With LDA, we obtain for trigonal Ru2Mn (P-3m1, #164) (remark: not the ground state; doubtful) a lowest optical phonon at the zone centre (negative if imaginary) of -186.6 cm⁻¹.